Calculated properties

Q: What does r2SCAN give for interstitial N next to a vacancy of Lu in LuSi in Cmcm (in a hole beside the vacant site) (remark: not checked against measurements; probably only metastable against splitting into two defects)?
A: The defect formation energy relative to the lowest-energy N site at the Lu-rich limit where a native defect becomes spontaneous is 5.41 eV, the defect formation energy relative to the lowest-energy N site at the Si-rich limit where a native defect becomes spontaneous is 0.96 eV and the formation energy relative to the most stable N site, at the midpoint of the chemical potential range is 2.74 eV.